α-cristobalite SiO2(101) with 4.9 single silanols per nm², etch step (*CH2)(*O)2SiF + HF(g) + HF(g) → (*CH2)(*O)SiF2 + *OH + HF(g) (HF breaking the Si-O back bond, with a second HF as the proton's relay; CH2 in place of one of the site's O neighbours), 1.63 nm² cell | r2SCAN+rVV10 (remark: not checked against measurements; a better way to the gas may need less) | desorption energy of the gas-phase product: 0.57 eV